Within MS2, rock-salt calcium selenide is found to have a ΔEf of -2.14 eV atom⁻¹. Experimentally, it has a formation enthalpy of -88 kcal/mol (298 K).
CsI [Fm-3m] was studied in PBE+D3(BJ), where its harmonic mean of the directional hole effective masses equals 1.229 mₑ.
Within PET-MAD-S 1.6 (machine-learned potential), CN5V5Zr [#156] is found to have a lowest ω_opt(Γ) (< 0 if imaginary) of 93.40 cm-1.
Within SCAN, Al2GaN3 [#156] (remark: doubtful: it includes the strain energy of another functional's geometry) is found to have a ΔEf of -1.27 eV atom⁻¹.
Within MACE-MPA-0 (machine-learned potential), NbO6RuSr2 [#12] (-1.6% biaxial strain in the (001) plane) is found to have a cell volume per atom of 12.9 Å^3/atom.
Within PET-OMat-S (machine-learned potential), I6Na2Pd [#225] is found to have a lowest ω_opt(Γ) (< 0 if imaginary) of -68.06 cm-1.
MgO2Zn [#156] (-3% uniaxial strain along [0001]) was studied in PBE+D3(BJ), where its cell volume per atom equals 11.8 Å^3/atom.
CMo2N2Ta [#38] was studied in DFT-LDA (remark: doubtful: it includes the strain energy of another functional's geometry), where its ΔEf equals -0.85 eV atom⁻¹.